Calculated properties

* bond scission of adsorbed AlI₂ that gives AlI* and I* on molybdenum (321): optB88-vdW//rev-vdW-DF2 (remark: this method puts whole depositions too far uphill; a bond is so stretched that an adsorbate may be little more than its pieces) ΔE_rxn (species adsorbed separately) -1.66 eV
* reaction Ni(tmeda)Cl2* + Si* → Ni(tmeda)Cl* + SiCl* on Ni/Si-terminated NiSi(111), tmeda: tetramethylethylenediamine: r2SCAN+rVV10//rev-vdW-DF2 (remark: this method puts whole depositions too far uphill) ΔE_rxn (species adsorbed separately) -1.56 eV
* CF₃O⁻ + CHF₂ channel of dissociative attachment to CF₃OCHF₂ in the gas phase, parent molecule: difluoromethyl trifluoromethyl ether: ωB97M-V//ωB97X-D3(BJ) (remark: not checked against measurements) thermochemical threshold Eth(0 K) 0.06 eV
* methyl-terminated amorphous SiO₂ with residual OH (2.8 Si-CH₃ and 1.4 OH per nm²), a model of SiOCH, reaction phenol → OPh* + H* (by O-H scission, opening one of the surface's Si-O bonds), surface cell area 1.45 nm²: ωB97M-V//r2SCAN+rVV10 with a CCSD(T) cluster correction (remark: not checked against measurements; one patch of a glass that a learned potential made; the slab may have a lower form) reaction energy from the separated reactants to the adsorbed products -0.94 eV
* antipolar orthorhombic (Pbca) Hf0.5Zr0.5O2, clamped to the polar phase's (111) plane at -2% biaxial strain, in its own lowest orientation, one quasi-random Hf16Zr16O64 cell: GGA-PBEsol (remark: not checked against measurements) pseudocubic short-axis length 4.978 angstrom, second-longest pseudocubic lattice parameter 5.024 angstrom, largest of the three pseudocubic cell lengths 5.194 angstrom
* reactant complex of the gas-phase reaction CH3C(O)OH + Si(O)(OSiH3)2 → Si(OH)(OSiH3)2(OC(O)(CH3)), singlet; second reactant: a molecular model of a silanone, which is an Si=O; surface modeled: silica: ωB97X-D3(BJ) S − S(separated reactants) at 298 K and 1 bar -183.3 J/(mol K), bond length d_H–O of the additional bond between the two reacting species 1.50 angstrom, MBO(H–O) for the additional bond between reactants 1 and 2 0.18, Hirshfeld charge of the first reactant fragment 0.32 e
* the gas-phase reaction MoCl5 + SiF(OH)(OSiH3)2 → Mo(OSiF(OSiH3)2)Cl4 + HCl, second reactant: a molecular model of a silanol beside a fluoride; surface modeled: silica: PW6B95-D3(BJ)//ωB97X-D3(BJ) (remark: not checked against measurements) ΔHr(T = 298 K) -40.7 kJ mol⁻¹
* Co-doped Σ5 (210)[001] symmetric tilt grain boundary in fcc Cu, solute in place of Cu, solute density per area 3.5 nm⁻²: r²SCAN (remark: the solute's site lies off the boundary plane) minimum Co-Cu distance 2.46 angstrom, cobalt solute charge by Bader partitioning 0.24 e, change in grain boundary normal expansion with respect to the clean boundary -0.01 angstrom, Co solute magnetic moment 1.89 μB
* dissociative electron attachment to gas-phase MoS yielding S⁻ and Mo: PBE0-D3(BJ)//ωB97X-D3(BJ) (remark: not checked against measurements) thermochemical threshold Eth(0 K) 1.61 eV
* Cl–Cs pair (neutral atoms, isolated), lowest-lying state found, unrestricted orbitals: scalar-relativistic Hartree-Fock (remark: unlike r2SCAN's) number of excess majority-spin electrons at a distance of 0.45 Å 2, number of excess majority-spin electrons at a distance of 1.3 Å 0.00
* H-Ge(111) surface with each top Ge atom singly terminated, etch step (*Ge)GeF3 + HF(g) → *GeH + GeF4(g) (HF breaking the last Ge-Ge back bond; once the site has reacted with 2 HF), cell area 1.25 nm²: rev-vdW-DF2//r2SCAN+rVV10 (remark: r2SCAN+rVV10 missed its lab check on barriers; a barrierless path may exist; may include the relief of strain in an etched pit; other bonds change too) reverse activation barrier measured from an intermediate state 0.73 eV
* β-Si₃N₄(0001) surface with 6.0 OH/nm² and 6.0 NH/nm², ordered monolayer of the aminosilane C12H29NSi (O-H* + R-SiMe2(NMe2) → O-SiMe2R* + HNMe2, R = octyl), 2 molecules/nm², 1 per cell: rev-vdW-DF2 number of gauche defects in the chains 0 per cell, average number of bonds formed with the substrate 1 per molecule, bond distance between the adsorbate Si and the surface O 1.68 angstrom
* Mg–Tl pair (neutral atoms, isolated), lowest-lying state found, unrestricted orbitals: scalar-relativistic Hartree-Fock (remark: unlike r2SCAN's) number of excess majority-spin electrons at a distance of 0.25 Å 3, number of excess majority-spin electrons at a distance of 2 Å 3
* N(CH₃)₂* → CH₃NCH₂* + H* on Si-terminated HfSi(210) (b < c < a): harmonic transition-state theory on rev-vdW-DF2 (remark: this method missed its lab check on barriers) log10 of the forward rate constant in s⁻¹ at 200 °C 4.3, log10 of the forward rate constant in s⁻¹ at 300 °C 5.6, log10 of the forward rate constant in s⁻¹ at 400 °C 6.6, log10 kb (s⁻¹ per site, unit coverages) at 300 °C 7.6
* clean (0001) surface of ruthenium, reaction Hf(NO3)4 → HfN4O12* (with its ring open) at a full inhibitor layer of (dimethylamino)trimethylsilane (bound by SiMe3(NMe2) → SiC5H14N* + ½ H2; 1.9 per nm²), surface cell area 1.57 nm²: r2SCAN+rVV10 (remark: not checked against measurements; from a constrained structure, not a true saddle; other bonds change too; the inhibitors move aside, over an unknown barrier; the top may be a constrained point on the way into the layer) transition-state energy referenced to the reactants at infinite separation -1.51 eV
* polar Pca2₁ HfO₂ containing Sr on 3.12% of cation sites together with compensating O-site vacancies on 1.56% of O sites, (111) thin film under 0% biaxial strain, one quasirandom Hf₃₁SrO₆₃ supercell: r2SCAN+rVV10 crystal volume per cation-sublattice site 33.36 Å^3, average polar anion displacement relative to the fluorite structure 0.282 angstrom, average in-plane normal stress, (σ1 + σ2)/2, tension positive 0.0 GPa
* interstitial H near the interfaces of the ZrO₂/SiO₂/Si(001) structure, 6.5 Å on the Si side of interface 1, the top Si(001) face under SiO₂, coordinated by 2 Si at charge +1 and by 1 Si at charge -1: HSE (remark: one site in one model; this method missed its lab check) 29Si isotropic hyperfine interaction at the main spin-bearing atom, charge state 0 -124.3 MHz
* the reaction SiH2I* → SiH2* + I* on Si-terminated NiSi2(111): r2SCAN+rVV10//rev-vdW-DF2 (remark: the same calculation in rev-vdW-DF2 missed its lab check; no saddle, as the path falls straight to the products) activation energy along the proposed path, from the adsorbed reactant 0.52 eV
* amorphous TiO₂ network, reaction Ti-O + HF → Ti-F + H-O of one molecule with one Ti-O bond, one bond chosen for a low-lying TS, d(Ti–O) = 1.88 Å, ∠Ti–O–Ti = 94° and 131° from this bond, 6 O on the attacked Ti, 3 Ti on the leaving O: r2SCAN+rVV10 (remark: a learned potential made the glass; the attacked bond doesn't fully break; a higher saddle may lie on the way) zero-point vibrational energy (ZPVE) correction to the saddle-point energy relative to the free molecule and the gas-free glass 0.01 eV
* Cu₂O₅Sr₂ [Pbam], at the r2SCAN equilibrium geometry, lattice constants ordered c < a < b: GGA-PBEsol (remark: it has a gap, or nearly one, in some functional, so may be no metal) Sharvin conductance per unit area through the (111) plane 0.291 ×10¹⁵ S/m²
* O vacancy near the amorphous HfO₂/amorphous In₃GaZn₂O₈ interface, at a depth of 5.5 Å in amorphous HfO₂ from interface 1, 4-fold coordinated by Hf, EF = E_VBM of a-In₃GaZn₂O₈, relative to molecular O₂: r²SCAN (remark: one site in one model; a nearby site is lower; a lower state of another sort isn't counted; a lower structure may be missing; not checked against measurements) ΔHf (q = +2) 1.57 eV
* the aqueous cleavage of the Ge-Ge bond of GeH2(GeH3)-GeH3 (a cluster model of germanium) by water (helped by NH3), 3 further explicit waters, etchant at 1 mol/L, direct path with no adduct: r2SCAN-D4/SMD//B3LYP-D4 (remark: this method missed its lab check; the change with temperature is unreliable; ωB97M-V's barriers for Ge and SiGe are far above those from measured etch rates) log10 of the per-bond transition state theory rate in s⁻¹ at 80 °C in 1 M etchant -7.7
* Si₀.₅Ge₀.₅(100)-(2×1), with one H on each dimer atom, etch step (*Si)SiF3 + HF(g) → *SiH + SiF4(g) (HF breaking the last Si-Si back bond; once the site has reacted with 2 HF), Si centre initially coordinated by F at 1.58, 1.59 and 1.59 Å and by Si at 2.33 Å, 1.22 nm² supercell: RPBE//r2SCAN+rVV10 (remark: not checked against measurements; one random arrangement of the alloy) adsorption energy before reaction (negative if bound) -0.02 eV, ΔE_rxn (separated reactants → separated products) -1.86 eV, energy of the adsorbed product state with respect to the separated reactants -1.64 eV, reaction energy of the product desorption step -0.22 eV
* amorphous InGaO_x (In/Ga = 1/5), Ga atom (bonded to 4 O; to 5 O without the defect; 2.22 Å from the defect) at an O vacancy holding one H (charge +1; as H on metal; the missing O was bonded to 3 Ga; nearest metals Ga at 2.0 Å, Ga at 2.2 Å, Ga at 2.7 Å, Ga at 3.0 Å and Ga at 3.3 Å): r²SCAN (remark: not checked against measurements; a learned potential made the glass; includes a lasting rearrangement of the glass; without the cell's charged background, about 0.2 eV higher per unit of positive charge; with the core hole its sign may differ) initial-state Ga 1s core-level shift (CLS) from the mean Ga binding energy in the defect-free film 0.54 eV, initial-state Ga 1s core-level shift (CLS) from the same atom's binding energy in the pristine structure 0.49 eV